DFT results

HSE06-D3(BJ)//r²SCAN+rVV10 with a ωB97M-V cluster correction gives the etch step (*Si)2(*SiI)SiI + HI(g) → (*Si)2SiI2 + *SiHI (HI breaking the Si-Si dimer bond) on Si(100)-(2×1):I with one I on each dimer atom (1.18 nm² cell) (remark: not checked against measurements; includes the strain of a crowded layer) an adsorption energy of the reactant in the initial state, negative when bound of -0.24 eV and a reaction energy from the separated reactants to the product of 1.30 eV.

r²SCAN+rVV10 gives the reaction O-Hf(C5H5)(NMe2)2* + H2 → O-HfH(C5H5)(NMe2)* + HNMe2 (co-reactant's ligand exchange; following O-H* + HfCp(NMe2)3 → O-Hf(C5H5)(NMe2)2* + HNMe2; the grafted Hf is bonded to one O of the surface) on α-cristobalite SiO2(101) surface with a single-silanol density of 4.9 nm⁻² (1.63 nm² cell) (remark: not checked against measurements) a ΔE_ads before reaction (negative if bound) of -0.05 eV.